DFT results

formula & case & theory & remark & result \\
\hline
thermal (plasma-free) ALD of Mo on Mo(321), MoO$_{2}$Br$_{2}$ + Al(CH$_{3}$)$_{3}$ chemistry & doses: 10 Pa for 2 s then 100 Pa for 10 s, with 5 s purges & a mean-field microkinetic model on rev-vdW-DF2 (worse than guessing on published processes) & this model missed its lab check; every site acts as a step edge in the model; saturation is unsure, as dense layers rebuild the surface; no growth of Mo, with solid Al2O3 favoured; that may be false, as this functional puts deposition too far uphill; not yet steady & net Mo loading per cycle at T = 300 °C 0.00 atoms/nm² \\
thermal AB-cycle ALD of Mo$_{3}$Si (A = MoBr$_{4}$, B = Si$_{2}$H$_{6}$) on Si-terminated Mo$_{3}$Si(110) & doses: 10 Pa for 2 s then 100 Pa for 10 s, with 5 s purges & a mean-field microkinetic model on rev-vdW-DF2 (worse than guessing on published processes) & this model missed its lab check; growth from the precursor alone may be false; some by-products' volatility is assumed; self-limited growth, off the film's composition & net Mo loading per cycle at T = 100 °C 5.3 atoms/nm²; net Si loading per cycle at T = 100 °C 10 atoms/nm²; net Mo loading per cycle at T = 200 °C 8.4 atoms/nm²; net Si loading per cycle at T = 200 °C 17 atoms/nm² \\
thermal ALD of MoSi2 on Si-terminated tetragonal MoSi2(112) from Mo((CH3)3CN)2(N(CH3)2)2, then SiH4 & doses: 10 Pa for 2 s then 100 Pa for 10 s, with 5 s purges & a mean-field microkinetic model on RPBE//rev-vdW-DF2 (worse than guessing on published processes) & this model missed its lab check; growth from the precursor alone may be false; the model has no sink for the precursor's carbon, so any that stays limits growth; saturation is unsure, as dense layers rebuild the surface; no growth of MoSi2; that may be false, as this functional puts deposition too far uphill & net Mo loading per cycle at T = 100 °C 0.00 atoms/nm²; net Si loading per cycle at T = 100 °C 0.00 atoms/nm²; net Mo loading per cycle at T = 200 °C 0.00 atoms/nm²; net Si loading per cycle at T = 200 °C 0.00 atoms/nm²; net Mo loading per cycle at T = 300 °C 0.00 atoms/nm²; net Si loading per cycle at T = 300 °C 0.00 atoms/nm² \\